Computed values

CsVSSe2 in P-1, (010) surface, 13.1 Å film
functional: r²SCAN
surface formation energy: 0.29 J m-2

HgBeS2 in I-42d, no. 122, (110) surface plane, slab thickness = 3.8 Å
functional: MACE-MPA-0+D3(BJ) (machine-learned potential)
surface formation energy: 0.57 J m-2

Zn3Au2 in P-3m1, no. 164, (0001) surface plane, slab thickness = 10.6 Å
functional: r2SCAN+D3(BJ)
surface formation energy: 1.33 J m-2

In2AuNi in P-3m1, no. 164, (11-20) surface plane, slab thickness = 4.2 Å
functional: PET-OMat-S (machine-learned potential)
surface formation energy: 0.75 J m-2

Ru4MoHf5 in P4/mmm, no. 123, (110) surface plane, slab thickness = 4.5 Å
functional: GGA-PBEsol
surface formation energy: 2.32 J m-2

Ga4Co2Zr3 in C2/m, no. 12, (110) surface plane, slab thickness = 14.9 Å
functional: LDA
remark: doubtful: it includes the strain energy of another functional's geometry
surface formation energy: 2.06 J m-2

Ti8Zn in I4/mmm, (001) surface, 3.9 Å film
functional: HSE06
remark: doubtful: it includes the strain energy of another functional's geometry
surface formation energy: 1.62 J m-2

Sn3P4 in R-3m, (11-20) surface, 10.2 Å film
functional: HSE06
remark: doubtful: it includes the strain energy of another functional's geometry
surface formation energy: 0.49 J m-2

RbSb2 in C2/m, no. 12, (110) surface plane, slab thickness = 4.0 Å
functional: mBEEF
remark: doubtful: it includes the strain energy of another functional's geometry
surface formation energy: 0.31 J m-2

AlNiGd in P-62m, no. 189, (10-10) surface plane, slab thickness = 11.8 Å
functional: SevenNet-0 (machine-learned potential)
surface formation energy: 1.14 J m-2

Zn5Zr2Sc in I4/mmm, no. 139, (100) surface plane, slab thickness = 6.6 Å
functional: HSE06
remark: doubtful: it includes the strain energy of another functional's geometry
surface formation energy: 1.56 J m-2

Ag2Mg5Ca in Immm, no. 71, (100) surface plane, slab thickness = 9.0 Å
functional: AM05
remark: doubtful: it includes the strain energy of another functional's geometry
surface formation energy: 0.91 J m-2